Simulation summary

Q: What does hybrid DFT (HSE06) give for Pt3Pd3La4Sr2 in No. 139?
A: The mean density of states in a window of roughly ±0.4 eV centred on E_F is 0.474 states/eV per atom.

Task: estimate the PET-OMat-S (machine-learned potential) result for Sn3MgSe4 in No. 65.
Answer: heat of formation -0.60 eV/atom

Q: What does PBE0-1/3 give for Al6As5Sb in P3m1 (+1.5% biaxial strain in the (0001) plane)?
A: The calculated minimum direct band gap is 2.662 eV.

Task: estimate the DFT (PBEsol) result for CdFrCl3 in No. 221.
Answer: volume 28.6 Å^3/atom

Q: What does GW (G₀W₀@HSE06) give for Ca6Se3O2 in No. 12 (biaxial ε_∥ = -0.5%, (001) plane)?
A: The calculated bandgap energy is 1.39 eV.

Q: What does DFT (PBEsol) give for Li4NCl in No. 166 (biaxial ε_∥ = +1%, (0001) plane)?
A: The electron band mass is 0.43 m_0.

Task: estimate the GFN1-xTB (tight binding) result for PbSe2 in I4/mcm (remark: without LO-TO splitting).
Answer: highest-frequency Γ mode without LO–TO splitting 301 cm-1

Q: What does MACE-MPA-0 (machine-learned potential) give for La2Ba2O2S3 in No. 12?
A: The heat of formation is -2.58 eV/atom.

Q: What does hybrid DFT (HSE06) give for RbPt2Se3 in R-3m (on the lattice of CsPt2Se3)?
A: The calculated minimum direct band gap is 1.835 eV.

Task: estimate the r2SCAN+rVV10 result for H6O2ICl in No. 160 (biaxial ε_∥ = -1%, (0001) plane).
Answer: strain energy 0.357 meV atom⁻¹ and average in-plane normal stress (+ tensile, − compressive) -0.343 GPa

Task: estimate the r2SCAN50 result for Ca4AsTe2Cl in I4/mmm.
Answer: calculated minimum direct band gap 4.579 eV

Task: estimate the DFT (r2SCAN) result for InCdRbBr6 in No. 149.
Answer: heat of formation -1.38 eV/atom